Computed values

| Crystal | Space group | System | Method | Specific surface energy [J/m^2] |
|---|---|---|---|---|
| La2Cu(SeO3)4 | P21/c | (101) surface | r2SCAN+U+rVV10 | 0.7 |
| ZrTe2 | P-3m1 | (0001) surface | vdW-DF-cx | 0.2 |